DFT results

Formula, Space group, Case, Method, Remark, Result
elementary step Al(C2H5)3* → Al(C2H5)2* + C2H5* on Al3Sc(111) (Al/Sc termination) precovered with 5.2 I per nm², -, 1.16 nm² surface supercell, harmonic transition-state theory on rev-vdW-DF2, "this method missed its lab check on clean surfaces' barriers; the saddle has no imaginary mode on a rigid slab; any barrier to entering the layer is left out; may be too fast, as any rise to the separated fragments isn't counted", "log10 of the reaction probability per collision from the gas (300 °C, if the layer doesn't block it) -4.2"
"silanol-terminated SiO2 (α-cristobalite, (101) face) with 4.9 single ≡Si–OH sites per nm²", -, "Ni atom (in a molecule with no bond to the surface; bonded to 4 O) of intact adsorbed Ni(acac)2, adsorption density 0.61 nm⁻²", HSE06 ΔSCF on r2SCAN+rVV10 geometries, not checked against measurements; less sure for a transition metal in a compound, core-level Ni 2p3/2 binding-energy shift (relative to Ni bonded to 4 O in gaseous Ni(acac)2) 0.80 eV
2H-AlN, -, "S on the N site paired with Si on the Al site, charge +1, spin 1/2, about Cs symmetry, nucleus: S with 3 Al at 2.23 to 2.27 Å and 1 Si at 2.30 Å, part of the defect, 2.3 Å from the atom with the most spin", HSE06 hybrid DFT, -, quadrupole coupling eQVzz/h of ³³S -4.08 MHz; field-gradient asymmetry η 0.07; net spin on the atom (in its Voronoi cell) 0.006 electrons; net p spin on the atom (in its PAW sphere) 0.001 electrons; net d spin on the atom (in its PAW sphere) 0.001 electrons
reaction 3 Al(CH3CH(CH2)CH3)3(g) + Zr(N(CH3)2)3Cp(g) → ZrAl3(s) + 7/6 CH3CH(CH3)CH3(g) + 47/6 CH3C(CH2)CH3(g) + 3 CH3NCH2(g) + 5/3 CH3CCH(g) + 4 H2(g), -, -, r2SCAN+rVV10//rev-vdW-DF2, "this method missed its lab check, putting depositions too far uphill", electronic reaction energy 11.96 eV; reaction free energy with each gas at 1 bar (200 °C) 0.64 eV; reaction free energy with each gas at 1 bar (300 °C) -1.41 eV; reaction free energy with each gas at 1 bar (400 °C) -3.45 eV
"chlorinated monoclinic HfO2(-111), with 9.2 Cl per nm²", -, "reaction Hf* + 4 Cl* + 3 CH3COOH(g) → Hf vacancy + HfCl(CH3COO)3(g) + 3 HCl(g) at a top Hf atom (originally bonded to 4 O and 3 Cl), 1.31 nm² cell", rev-vdW-DF2//r2SCAN+rVV10, r2SCAN+rVV10 missed its lab check on which materials etch; includes the strain of a crowded layer; may include a rearrangement of the surface, overall reaction energy per atom removed 0.50 eV
V_O + 2 H near the a-SiO2/a-InGaZnO4 interface, -, "depth in a-InGaZnO4 = 6.3 Å, relative to interface 2", HISS, one site in one model; shallow levels aren't counted; the passivant doesn't stay bonded at the defect; includes a wider rearrangement of the stack; its depth differs with its charge, stable charge with the Fermi level at the VBM of amorphous InGaZnO4 4 e; stable charge with the Fermi level at the CBM of amorphous InGaZnO4 2 e
CH3(ads) on Rh(211) at a preadsorbed hfac coverage of 1.7 nm⁻², -, "1.78 nm² cell, hfac: hexafluoroacetylacetonate", r2SCAN+rVV10//rev-vdW-DF2, the same calculation in rev-vdW-DF2 missed its lab check on clean surfaces; the layer has a lower arrangement that the search missed; the search may have missed a lower arrangement of the layer; the slab's lower magnetic state isn't used; the clean surface's cell may differ in width, change in adsorption energy from the clean surface (positive if weaker) -0.04 eV
Ir, No. 225, "cleavage on the (210) plane, split where the atomic layer spacing is 0.86 Å", r2SCAN meta-GGA, not checked against measurements, "relaxed work of separation (both faces together, in the 1×1 cell) 6.68 J/m²; rigid work of separation (both faces together, unrelaxed) 7.15 J/m²; peak traction (in rigid separation) 41.4 GPa; opening at the peak traction 0.5 Å; rigid work of separation per broken bond 0.74 eV"